{"formula": "K2BaPuO6", "sg": "P21/c", "xc": "DFT (r2SCAN)", "nearest neighbours (Pu–O) [Å]": 1.96, "nearest neighbours (Ba–O) [Å]": 2.61, "nearest neighbours (K–O) [Å]": 2.72}
{"formula": "DyGa3", "sg": "Pm-3m", "xc": "DFT (r2SCAN)", "nearest neighbours (Dy–Ga) [Å]": 2.99}
{"formula": "Ca4InN", "sg": "Cmcm", "xc": "r²SCAN+rVV10", "nearest neighbours (Ca–N) [Å]": 2.30, "nearest neighbours (Ca–In) [Å]": 3.32}
{"formula": "RbK2IBr4", "sg": "C2/c", "xc": "r²SCAN+rVV10", "nearest neighbours (I–Br) [Å]": 2.74, "nearest neighbours (K–Br) [Å]": 3.10, "nearest neighbours (Rb–Br) [Å]": 3.26}
{"formula": "Sc4PbC2Bi", "sg": "P-6m2", "xc": "DFT (r2SCAN)", "nearest neighbours (Sc–C) [Å]": 2.29, "nearest neighbours (Sc–Bi) [Å]": 3.19, "nearest neighbours (Sc–Pb) [Å]": 3.21}
{"formula": "H2SI2", "sg": "P21/c", "xc": "r²SCAN+rVV10", "nearest neighbours (H–S) [Å]": 1.35, "nearest neighbours (H–I) [Å]": 2.71, "nearest neighbours (S–I) [Å]": 2.81}
{"formula": "MoPt3", "sg": "Pmmn", "xc": "DFT (r2SCAN)", "nearest neighbours (Mo–Pt) [Å]": 2.73, "nearest neighbours (Pt–Pt) [Å]": 2.73}
{"formula": "MgHf5Pd6", "sg": "Immm", "xc": "DFT (r2SCAN)", "nearest neighbours (Hf–Pd) [Å]": 2.78, "nearest neighbours (Mg–Pd) [Å]": 2.93}